## clean RuAl(110), F atom (in F5Mo; bonded to Mo, and to Ru of the surface) of reacted MoF6 (split into F5Mo (on Al and Ru) and F (on Al and Ru)), coverage 1.00 per nm²
r²SCAN on r²SCAN+rVV10 geometries results
remark: other products may be lower
initial-state Bader charge of F (no core hole): -0.63 e
Q$_{Bader}$ of F (final state, incl. core-hole charge): -0.02 e
gain in QTAIM electron population of the adsorbate due to the core hole (exaggerates the charge transfer): 0.66

## bare Cu(111) surface, F atom (bonded to Mo; F-Mo 1.83 Å; one of 2 alike) of intact adsorbed MoF6, coverage 1.14 per nm²
r²SCAN on r²SCAN+rVV10 geometries results
initial-state Bader charge of F (no core hole): -0.56 e

## ScAl$_{3}$ in #221, diffusion of interstitial fluorine, at the highest saddle for diffusion in three dimensions, F next to 3 Al and 2 Sc
r²SCAN results
QTAIM atomic charge q(F): -1.08 e
QTAIM atomic basin volume of F: 10.4 Å^3

## Si(100)-(2×1):F with F–Si–Si–F dimers, surface F atom (bonded to Si, and to Al of the adsorbate; level with the adsorbate-free surface's top heavy atom) beside reacted AlCl3 (split into AlCl2F (with F from the slab, on F) and Cl (on Si)), coverage 0.85 per nm²
r²SCAN on r²SCAN+rVV10 geometries results
remark: other products may be lower
initial-state Bader charge of F (no core hole): -0.90 e
Q$_{Bader}$ of F (final state, incl. core-hole charge): -0.11 e

## amorphous HfO2 with 6.7 OH per nm², F atom (bonded to C, and to Hf of the surface) of intact adsorbed hexafluoroacetylacetone (enol), coverage 0.84 per nm²
r²SCAN on r²SCAN+rVV10 geometries results
remark: one small patch, and a learned potential made the glass; at best metastable, as a reacted form is lower; a bond of the surface opens
initial-state Bader charge of F (no core hole): -0.67 e
Q$_{Bader}$ of F (final state, incl. core-hole charge): 0.04 e
gain in QTAIM electron population of the adsorbate due to the core hole (exaggerates the charge transfer): 0.14

## bare W(110), F atom (bonded to Mo, and to W of the surface; one of 2 alike) of intact adsorbed MoF6, coverage 0.88 per nm²
r²SCAN on r²SCAN+rVV10 geometries results
remark: partly dissociated, with a bond stretched by over 18%; at best metastable, as a reacted form is lower
initial-state Bader charge of F (no core hole): -0.70 e
initial-state F 1s CLS range over like atoms (max − min): 0.06 eV

## clean TiN(100), F atom (bonded to Ti of the surface; one of 2 alike) of reacted F2 (split into 2 × F (on Ti)), coverage 0.86 per nm²
r²SCAN on r²SCAN+rVV10 geometries results
remark: other products may be lower
initial-state Bader charge of F (no core hole): -0.67 e
Q$_{Bader}$ of F (final state, incl. core-hole charge): 0.00 e
gain in QTAIM electron population of the adsorbate due to the core hole (exaggerates the charge transfer): 0.36

## pristine surface of amorphous InGaZnO$_{4}$, F atom (in ClF2; bonded to Cl, and to In of the surface) of reacted ClF3 (split into ClF2 (on In and O) and F (on Zn)), coverage 0.86 per nm²
r²SCAN on r²SCAN+rVV10 geometries results
remark: one small patch, and a learned potential made the glass; other products may be lower
initial-state Bader charge of F (no core hole): -0.59 e

## bare α-Al$_{2}$O$_{3}$ (0001) substrate, F atom (in F4W; bonded to W; one of 3 alike) of reacted WF6 (split into F4W (on Al and O) and 2 × F (on Al)), coverage 0.73 per nm²
r²SCAN on r²SCAN+rVV10 geometries results
remark: other products may be lower; less sure, as electrons probably drifted into a level that the hole pulls down
Q$_{Bader}$ of F (final state, incl. core-hole charge): 0.05 e
gain in QTAIM electron population of the adsorbate due to the core hole (exaggerates the charge transfer): 0.37

## Si0.5Ge0.5(100)-(2×1), with one H on each dimer atom, F atom (in F4S, which has no bond to the surface; bonded to S; F-S 1.69 Å; one of 2 alike) of reacted SF6 (split into F4S (with no bond to the surface) and 2 × F (on Si)), coverage 0.82 per nm²
r²SCAN on r²SCAN+rVV10 geometries results
remark: one random arrangement of the alloy; other products may be lower; less sure, as electrons probably drifted into a level that the hole pulls down
Q$_{Bader}$ of F (final state, incl. core-hole charge): 0.03 e
gain in QTAIM electron population of the adsorbate due to the core hole (exaggerates the charge transfer): 0.13

## pristine (001) facet of C54-type TiSi$_{2}$, F atom (bonded to Ti of the surface) of reacted WF6 (split into F4W (on Si and Ti), F (on Si and Ti) and F (on Ti)), coverage 0.64 per nm²
r²SCAN on r²SCAN+rVV10 geometries results
remark: the thin slab distorts; the surface is metastable, as it has a lower form; other products may be lower
initial-state Bader charge of F (no core hole): -0.66 e
Q$_{Bader}$ of F (final state, incl. core-hole charge): 0.00 e
gain in QTAIM electron population of the adsorbate due to the core hole (exaggerates the charge transfer): 0.44

## cubic In$_{2}$O$_{3}$, fluorine on the oxygen site complexed with an oxygen-site vacancy, charge +1, atom: F with 4 In at 2.21 to 2.52 Å and 5 O at 2.72 to 2.84 Å, part of the defect
r²SCAN results
ground-state partial charge on fluorine from Bader analysis: -0.81 e